revTPSS gives YCu3P2 in P-3m1 a near-Fermi-level density of states (DOS, window half-width ≈ 0.2 eV) of 0.086 states/eV per atom.
HISS+SOC gives Ta4Cr3 in P6/mmm, #191 (uniaxially strained by +2.4% along [0001]) a near-Fermi-level density of states (DOS, window half-width ≈ 0.2 eV) of 0.542 states/eV per atom, an E_strain of 9.028 meV atom⁻¹ and a tension-positive uniaxial stress of 8.144 GPa.